Calculated properties

V₃B₄(100) surface (#71), 4.4 Å film | PBEsol | electron work function: 4.75 eV
beta-MoSi₂(0001) surface (#180), 8.8 Å film | HSE06 | electron work function: 4.25 eV [experiment: MoSi2 (I4/mmm): work function 4.73 eV]
FeNiB₂(010) surface (#31), 5.1 Å film | BLYP | electron work function: 3.99 eV
Ba2CuO3 (Immm), (001) surface, 19.4 Å film | PBEsol | electron work function: 1.70 eV